Computed values

At the transition-state theory on r²SCAN+rVV10 (no better than guessing on published processes) level, the initial uptake of bis(ethylcyclopentadienyl)ruthenium after the inhibitor butanal (100 Pa; a full layer wherever it stays) on bare Ru(0001) surface versus an amorphous Si3N4 surface with 4.3 NH2 per nm² and 4.3 NH per nm² (P_prec = 10 Pa) (remark: this method missed its lab check on sticking probabilities; first steps on ideal surfaces, not a film's selectivity; one patch of a glass that a learned potential made; the slab has a lower form; this approach missed its lab check on selectivity; uptake on Ru(0001) is rough; uptake on Si3N4 is rough) shows a log10 of the uptake rate on Ru(0001) over that on Si3N4 (150 °C) of 11.7, a log10 of the uptake rate on Ru(0001) over that on Si3N4 (250 °C) of 9.5 and a log10 of the uptake rate on Ru(0001) over that on Si3N4 (350 °C) of 7.9.